Calculated properties

Within hybrid DFT (HSE06), a (110) surface slab of MnBiO4 (around 8 Å in thickness, indices relative to the ordered structure's axes, outermost O exchanged for S) is found to have a total magnetic moment per atom of 0.33 μB per atom. Within DFT (r2SCAN), the (100) surface plane of MnPdNiGa (space group I-4m2) (5.7 Å thick film) is found to have a nearest-neighbor distance averaged over all atoms of 2.515 angstrom, a slab thickness between the outermost nuclei of 4.164 angstrom and a minimum distance between any two atoms of 2.417 angstrom. A neutral vacancy on the molybdenum sublattice (VMo) (site 2 of 2) in WMo2SnS8 (space group P3m1) (36-atom host supercell, chemical potentials taken from the elemental phases) was studied in PET-MAD-S 1.6 (machine-learned potential) (remark: doubtful: it includes the strain energy of another functional's geometry), where its defect formation energy equals 6.04 eV. A neutral Ag-on-Au antisite in HfAuAg (space group P4/nmm) (24-atom cell, from the pure elements) was studied in LAK (remark: doubtful: it includes the strain energy of another functional's geometry), where its defect formation energy equals 0.97 eV. Within HSE06+D3(BJ), SnSbSe3 (space group R-3) is found to have a median optical transition energy of 3.481 eV. Within hybrid DFT (HSE06), the (001) surface plane of TaV2N (space group C2/m) (11.2 Å thick film) (remark: doubtful) is found to have a computed band-gap energy of 0.00 eV. Within DFT (r2SCAN), a neutral vacancy on the vanadium sublattice (v_{V}) in Ta12V (space group R-3m) (52-atom simulation cell) is found to have an average outward breathing displacement of the defect's nearest neighbours of -0.270 angstrom and a greatest distance moved by any host atom of 0.323 angstrom. A neutral vacancy on the tellurium sublattice (VTe) (site 4 of 4) in W2TiMoTe8 (space group P-6m2) (36-atom simulation cell) was studied in r2SCAN+rVV10, where its electronic density of states near the Fermi level (within about 0.4 eV) equals 0.132 states/eV per atom.